A two-dimensional (2D) nanosheet of NbWS$_{4}$ was studied in PBEsol, where its vacuum work function equals 5.99 eV.

A sheet of GeBi2I2 in R-3m (1 layer) was studied in PBE+D3(BJ), where its vacuum work function equals 4.70 eV.

As measured, Ti2O3 (R-3c) has a work function of 3.9 eV (single crystal, (10-12) face, UHV cleaved). corundum-type Ti$_{2}$O$_{3}$(0001) (4.7 Å film) was studied in revPBE, where its vacuum work function equals 3.24 eV.

Within PBE, Ta substituting for Ti in a sheet of HfZrTiSe6 (1 in 4) is found to have a vacuum work function of 5.14 eV.

trigonal In$_{2}$BPSb$_{2}$(11$\bar{2}$0) in P3m1, trigonal (6.3 Å film) was studied in PBE, where its vacuum work function equals 4.13 eV.

cubic Mg$_{2}$AuCd(110) in Fm$\bar{3}$m, cubic (7.1 Å film) was studied in RPBE, where its vacuum work function equals 3.89 eV.

Within LDA, a thin film exposing the (110) face of YCu (about 7 Å thick) is found to have a vacuum work function of 3.44 eV.

Experimentally, ZrN (Fm-3m) has a work function of 3.9 eV. rock-salt ZrN(001) (9.1 Å film) was studied in PBEsol, where its vacuum work function equals 2.18 eV.

Within PBEsol, MnP-type WP(100) in Pnma, orthorhombic (11.4 Å film) is found to have a vacuum work function of 5.00 eV.

The (100) surface of Pt2GeSi in Pmma (7.4 Å film) was studied in PBEsol (remark: doubtful), where its vacuum work function equals 5.01 eV.

Within r2SCAN+rVV10, a two-dimensional (2D) nanosheet of monoclinic ZrSnS$_{2}$Se$_{2}$ in Pm, monoclinic (2 layers) is found to have a vacuum work function of 6.11 eV.

Within PBEsol, a (10$\bar{1}$0) slab of nickeline (NiAs) in P6$_{3}$/mmc, hexagonal (12.7 Å film) is found to have a vacuum work function of 4.76 eV.

Within LDA, rhombohedral Fe$_{3}$Co$_{2}$(0001) in R$\bar{3}$m, rhombohedral (12.3 Å film) is found to have a vacuum work function of 4.26 eV.

A (110) film of CoSi2 (about 11 Å thick, with Pt for the outermost Si) was studied in PBEsol, where its vacuum work function equals 5.36 eV.

monoclinic CoAl$_{6}$(001) in C2/m, monoclinic (12.7 Å film) was studied in PBEsol, where its vacuum work function equals 4.03 eV.

Within PBE, the (010) surface of Ba2AlSb in Amm2 (10.5 Å film) is found to have a vacuum work function of 2.83 eV.

tetragonal Co$_{2}$HfSi$_{2}$(100) in I4/mmm, tetragonal (7.5 Å film) was studied in PBE, where its vacuum work function equals 4.58 eV.

A thin film exposing the (110) face of RuNiAl$_{2}$ (about 10 Å thick, with Co for the outermost Al) was studied in PBEsol, where its vacuum work function equals 5.08 eV.

In experiments on the (001) surface of Cu (Fm-3m), the work function is 4.59 eV (fcc, single crystal, (001) face). Within PBE+D3(BJ), fcc Cu(001) (7.1 Å film) is found to have a vacuum work function of 4.51 eV.

A two-dimensional (2D) nanosheet of monoclinic TiSn$_{2}$Se$_{6}$ in C2/m, monoclinic (1 layer) was studied in PBE, where its vacuum work function equals 5.53 eV.

The (11-20) surface of Ti4HgPbC2 in P-6m2 (7.8 Å film) was studied in r2SCAN, where its vacuum work function equals 3.63 eV.

The (010) surface of Ta3CN2 in Amm2 (9.0 Å film) was studied in WC, where its vacuum work function equals 4.34 eV.

Within PBEsol, a (10-10) film of AlCu (about 7 Å thick ({211} on the underlying cubic axes)) is found to have a vacuum work function of 4.33 eV.

monoclinic Sc$_{2}$AlIn$_{3}$N$_{6}$(010) in C2/m, monoclinic (4.8 Å film) was studied in r2SCAN, where its vacuum work function equals 3.61 eV.